Calculated properties

Formula, Space group, Case, Method, Remark, Result
B4 magnesium oxide, -, +1.6% uniaxial strain along [0001], PBEsol, -, mean transverse strain -0.510 %
CN3V4, P3m1, -2.25% uniaxial strain along [11-20], r2SCAN, -, volume 11 Å³ per atom
CuInLi4Sn2, R-3m, -, PBE, -, formation energy -0.2 eV per atom
BaPbZr2O6, Pmm2, -, r2SCAN, -, computed smallest direct gap 4.138 eV
ordered NbAs0.5P0.5, Imm2, "+2% biaxial strain in the (001) plane, other dimensions held", PET-OMAD-S (machine-learned potential), without LO-TO splitting, highest zone-center phonon 343 cm⁻¹
InBAsSb, R3m, -, PBEsol, -, formation energy 0.1 eV per atom
C2PbSn, P-4m2, -, PBEsol, -, lowest optical phonon at the zone centre (negative if imaginary) 108.1 cm⁻¹
antifluorite lithium selenide, -, "+1.5% biaxial strain in the (110) plane, other dimensions held", r2SCAN, -, "energy relative to the unstrained cell 1.861 meV/atom; mean in-plane stress, positive in tension 1.246 GPa"